First-principles data

* Al3CuTi4 (space group R3m): PBEsol+DMFT largest long-lived d-shell local moment in the paramagnetic state 0.219 μ_B, largest instantaneous d-electron local moment 1.672 μ_B, quasiparticle mass renormalization 1.202
* Fe4Sb4SeS3 (space group P1): r²SCAN (remark: doubtful) effective mass of electrons 3.87 mₑ
* wolframite nickel tungstate (110) surface, 10.6 Å thin film: PBEsol (remark: not the ground state) maximum atom-resolved spin moment 1.529 μ_B
* Pt6Fe7 (10-11) surface (space group R-3m), 12.2 Å thin film: MEAM (force field) surface energy γ 2.46 J/m^2
* Ir4Sc2Mg2B (101) surface (space group I4/mmm), 4.7 Å thin film: HSE12s DOS within ~0.2 eV of EF 0.394 states/eV per atom
* Al4CdSb4S (space group R3m): HSE06 ΔHf -0.39 eV per atom
* RuSc6P2 (10-10) surface (space group P-62m), 12.4 Å thin film: MGGAC work function Φ 2.88 eV
* NiPdGe2 (010) surface (space group P2_1/m), 5.3 Å thin film: HSE06 calculated VBM–CBM gap 0.00 eV
* CuIrMg4 (space group I422), substitutional Cd impurity at the Mg site, 1/32 substitution: PBEsol DOS within ~0.4 eV of EF 0.286 states/eV per atom
* Sn4Hg2Se3Te3 (space group Pm): GW (G₀W₀@r2SCAN) 50th-percentile optical transition energy 2.430 eV
* Sn4GeS5Se5 (space group Cm): rVV10 harmonic average of the effective mass of holes over crystal directions 0.652 mₑ
* Al7NiTi4 (space group Immm), neutral Ti vacancy (next to 10 Al and 2 Ti), 36 atoms/cell: PBEsol DOS within ~0.4 eV of EF 0.615 states/eV per atom
* Ti2NbTa2C5 (space group R-3m), Hf substituting for Ti, 1 in 8: r²SCAN energy of substitution 0.01 eV
* HgP2 (11-20) surface (space group Cm), 6.7 Å thin film: HSE06 (remark: doubtful: it includes the strain energy of another functional's geometry) surface energy γ 0.36 J/m^2
* Pt2Sc3Mg (space group Pmc2_1): HSE06 DOS within ~0.4 eV of EF 0.650 states/eV per atom
* aluminum antimonide (010) surface (space group Cm), 6.4 Å thin film: r²SCAN work function Φ 4.08 eV; vs lab value: AlSb (zincblende, F-43m): work function 4.86 eV